Calculated properties

compound  space group  case  theory  density of states N(E) averaged over approximately EF ± 0.4 eV [states/eV per atom]
Mn₂C  Pnnm  spins up-up-down-down  OFR2  1.046
Mg₂Ni₁₀As₃P  C2  -  HSEsol  0.389
Ba₆Ni₅Se₁₅  R32  -  optB88-vdW  0.669
YLu5Ru4Ni2  I4/mmm  -  hybrid DFT (HSE06)  0.364